Computed values

RPBE ΔSCF on r2SCAN+rVV10 geometries gives a C atom (bonded to 3 H and C; C-C 1.52 Å; one of 2 alike) of intact adsorbed GaEt3 on Mo(110)-(2×1) with 0.5 ML of O in threefold hollow sites (adsorbate coverage of 0.89 per nm²) (remark: not checked against measurements; at best metastable, as a reacted form is lower) a C 1s XPS chemical shift from C bound to 3 H and one C in gas-phase Ga(C2H5)3, with the work function of the surface before adsorption added of -1.54 eV. HSE06 ΔSCF on r2SCAN+rVV10 geometries predicts that a C atom (bonded to 2 H, O and C) of intact adsorbed SiMe3(OEt) on amorphous HfO2 with 6.7 OH per nm² (coverage 0.84 per nm²) (remark: not checked against measurements; one small patch, and a learned potential made the glass) has a core-level C 1s binding-energy shift (relative to C bonded to 2 H, O and C in gaseous SiMe3(OEt)) of -0.89 eV. HSE06 ΔSCF on r2SCAN+rVV10 geometries gives a C atom (bonded to 3 H and Al; one of 3 alike) of intact adsorbed AlMe3 on hydroxylated MgO(111) substrate with 13.1 × 10¹⁴ bridging OH groups/cm² (adsorbate coverage of 1.09 per nm²) (remark: not checked against measurements) a ΔEB(C 1s) relative to gaseous Me3Al (reference C bound to 3 H and Al) of -3.11 eV. RPBE ΔSCF on r2SCAN+rVV10 geometries predicts that a C atom (in C4H9S; bonded to 2 H and 2 C; one of 2 alike) of reacted BuSH (split into C4H9S (on Ru) and H (on Ru)) on clean RuAl(110) surface (adsorbate coverage of 1.00 per nm²) (remark: not checked against measurements; other products may be lower) has a core-level C 1s binding-energy shift (relative to C bonded to 2 H and 2 C in gaseous BuSH, 1.52 and 1.53 Å from its heavy neighbours, after adding the adsorbate-free surface's work function) of -1.30 eV.